Crystal; System; Functional; Remark; Mixing energy relative to isostructural PbBr2 and CdBr2 sheets [meV atom⁻¹]
Cd2PbBr6; two-dimensional crystal; WC; doubtful: it includes the strain energy of another functional's geometry; 7.444